DFT results

[LDA] CaPtGeSi2 (space group I4mm), (100) surface, 12.8 Å film (remark: doubtful: it includes the strain energy of another functional's geometry): surface energy γ = 1.07 J/m^2